DFT results

Calculations on V2TaTiC4 in #13 with PET-OMAD-S (machine-learned potential) yield a volume of 9.6 Å³/atom.